With DFT-r2SCAN, we obtain for Fe5 Pd1 Pt4 (space group Pmmm, orthorhombic) (under an applied pressure of 4 GPa) a magnetic moment per atom of 1.79 Bohr magnetons per atom.